{"formula": "PtMo3Te5Se3", "sg": "Pm", "xc": "rVV10", "remark": "doubtful: the cell and its end members may not have kept one structure", "energy of mixing from PtMo3Te8 and PtMo3Se8 in the Pmm2 structure [meV/atom]": 3.736}